First-principles data

At the a mean-field microkinetic model on r²SCAN+rVV10//rev-vdW-DF2 (worse than guessing on published processes) level, thermal Rh ALD on a Rh(111) substrate (precursor: Rh(EtCp)(1,3-CHD), first co-reactant: NH₃, second co-reactant: H₂) (doses: 10 Pa for 2 s then 100 Pa for 10 s then 100 Pa for 10 s, with 5 s purges, chd: 1,3-cyclohexadiene) (remark: this model missed its lab check; the model has no sink for the precursor's carbon, so any that stays limits growth; the slab's lower magnetic state isn't used) shows a minimum ALD-window substrate temperature (50–400 °C scanned) of 300 °C. According to a mean-field microkinetic model on optB88-vdW//rev-vdW-DF2 (worse than guessing on published processes), thermal ALD of Ru on Ru(0001) from RuF5, then CH3CH2I, then H2 (doses: 10 Pa for 2 s then 100 Pa for 10 s then 100 Pa for 10 s, with 5 s purges) (remark: this model missed its lab check; the window has gaps) has a minimum ALD-window substrate temperature (50–400 °C scanned) of 75 °C and an upper edge of the ALD window within the scanned range of 50 to 400 °C of 400 °C.